Calculated properties

Crystal  Case  Functional  Remark  Surface stress component parallel to the 6.93 Å lattice vector (positive = tensile) [N/m]  Surface stress σs perpendicular to the 6.93 Å cell vector (negative if compressive) [N/m]  Surface shear stress magnitude along the 6.93 Å cell vector [N/m]
a free-standing (111) film of 5 cation layers cut from non-polar orthorhombic (Pbcn) HfO2  indexed on a 4.9 × 5.7 × 5.2 Å cell, at -3% biaxial strain, bare  r2SCAN+rVV10  not checked against measurements; it may have no barrier to the lower form; only metastable  7.86  8.98  2.54